Simulation summary

Q: What does r2SCAN meta-GGA give for La3RhPdPtSn3 in P-6?
A: The ρλ along the worst axis is 45.1 ×10⁻¹⁶ Ω m².

Q: What does r2SCAN meta-GGA give for Mg2PdPt in Cmmm?
A: The ρλ along the worst axis is 15.7 ×10⁻¹⁶ Ω m².

Task: estimate the r2SCAN meta-GGA result for Sr$_3$Ni$_2$Al$_7$ in R-3m.
Answer: ρλ along the worst axis 16.4 ×10⁻¹⁶ Ω m²

Task: estimate the r2SCAN meta-GGA result for YPd$_3$Ga$_2$ in P6$_3$/mmc.
Answer: ρλ along the worst axis 17.5 ×10⁻¹⁶ Ω m²

Task: estimate the r2SCAN meta-GGA result for ordered Ba$_{0.8}$Sr$_{0.2}$Mg in P4/mmm.
Answer: ρλ along the worst axis 32.5 ×10⁻¹⁶ Ω m²

Task: estimate the r2SCAN meta-GGA result for Y$_2$PdCu in P4/mmm.
Answer: ρλ along the worst axis 11.1 ×10⁻¹⁶ Ω m²

Q: What does r2SCAN meta-GGA give for Zr4Ta2Al3C3 in C2/c?
A: The ρλ along the worst axis is 28.5 ×10⁻¹⁶ Ω m².

Task: estimate the r2SCAN meta-GGA result for YMg4Zn2 in Cmmm.
Answer: ρλ along the worst axis 16.2 ×10⁻¹⁶ Ω m²

Task: estimate the r2SCAN meta-GGA result for CoRh$_2$Ir in I-4m2.
Answer: ρλ along the worst axis 7.46 ×10⁻¹⁶ Ω m² and spin polarisation of the current -27 %

Task: estimate the r2SCAN meta-GGA result for Mg$_4$Rh in I4/m.
Answer: ρλ along the worst axis 21.6 ×10⁻¹⁶ Ω m²

Task: estimate the r2SCAN meta-GGA result for Y2FeAlC in P4/mmm.
Answer: ρλ along the worst axis 39.1 ×10⁻¹⁶ Ω m²

Q: What does r2SCAN meta-GGA give for Ba$_2$Pd$_4$AuGe$_3$ in P-4m2?
A: The ρλ along the worst axis is 38.9 ×10⁻¹⁶ Ω m².